Computed values

PBEsol on HSE06 geometries run on HfO2 (space group Pca21), interstitial O next to interstitial O, charge -1, spin 1/2, about C1 symmetry, nucleus: Hf with 7 O at 2.05 to 2.24 Å, 2.05 Å from the atom with the most spin (remark: this charge is never the stable one; the electron may be partly the host's own; the isotropic part lacks core polarization) finished: ¹⁷⁷Hf Fermi contact hyperfine interaction = -8.63 MHz, ¹⁷⁷Hf anisotropic hyperfine parameter b (A∥ = a + 2b) = -0.31 MHz